Calculated properties

At the HSE06 level, a Si dangling bond (backed by two Si and one Ge, a centre of the Pb family) near the interface of SiO₂ on strained Si₀.₇₅Ge₀.₂₅(001), lattice-matched in-plane to Si (0.9 Å into the Si0.75Ge0.25 from interface 1) (remark: one site in one model; this method failed its lab check on Si and SiC) shows a vertical level above valence band of Si0.75Ge0.25 (charge 0 to -1) of 1.00 eV, a relaxation energy after the vertical transition (charge 0 to -1) of 0.44 eV, a vertical level above valence band of Si0.75Ge0.25 (charge -1 to 0) of 0.12 eV, a relaxation energy after the vertical transition (charge -1 to 0) of 0.44 eV and a mass-weighted displacement ΔQ between the charge states (0/-1) of 3.3 amu^½ Å.